Task: estimate the PBEsol result for GaB2P3 (P3m1).
Answer: elastic constant C44 77.54 GPa, ν_VRH 0.221, empirically predicted hardness HV 12.77 GPa, longitudinal wave speed cL in a polycrystal 8.086 km s⁻¹, isotropic aggregate VS 4.841 km s⁻¹ and elastic Debye temperature θD 659.6 K

Q: What does SevenNet-l3i5 (machine-learned potential) give for zinc-blende ZnS (F-43m) (+0.8% biaxial strain in the (001) plane)?
A: The total energy per atom referenced to zero strain is 0.636 meV atom⁻¹ and the mean biaxial stress (tension positive) is 0.627 GPa.

Task: estimate the GLLB-SC result for half-Heusler SnPdHf (F-43m).
Answer: me* 0.43 m₀

Task: estimate the PBEsol result for InGaN2 (P-4m2) (+2.4% uniaxial strain along [001]).
Answer: compression modulus 155 GPa

Task: estimate the LDA result for Zn2SrAs2 (P-3m1).
Answer: theoretical bandgap energy 0.3 eV

Task: estimate the PET-MAD-S 1.6+D3(BJ) (machine-learned potential) result for ZrSiC2 (R3m).
Answer: compression modulus 159 GPa

Q: What does PBE0 give for cubic ZnTe (+0.5% biaxial strain in the (001) plane)?
A: The theoretical bandgap energy is 2.9 eV.
In experiments on unstrained ZnTe (F-43m), the band gap is 2.26 eV (298 K).

Q: What does LDA give for AgRb3Cl4 (Pm-3m)?
A: The G_VRH is 10.69 GPa, the Hill Young's modulus EH is 28.42 GPa, the maximum zone-centre vibrational frequency of the computational cell is 189.2 1/cm, the ν_VRH is 0.330, the longitudinal wave speed cL in a polycrystal is 3.403 km s⁻¹ and the isotropic aggregate VS is 1.716 km s⁻¹.

Q: What does PBE give for KS3Br (R3m)?
A: The formation energy per atom is -0.3 eV per atom.

Q: What does PBEsol give for Nb (Im-3m)?
A: The length of lattice vector a is 3.269 Å, the ρ is 8.831 g/cc, the mean distance to the closest neighbouring atom is 2.831 Å and the average distance from Nb to its 8 nearest neighbors is 2.831 Å.
In the lab, it shows a = 3.29 Å (bcc) and a density of 8.57 g/cm³ (cubic, 298 K).

Q: What does r2SCAN give for VTaC (P3m1)?
A: The elastic Debye temperature θD is 486.4 K.

Task: estimate the PBEsol result for AlHfC2 (P-6m2).
Answer: compression modulus 168 GPa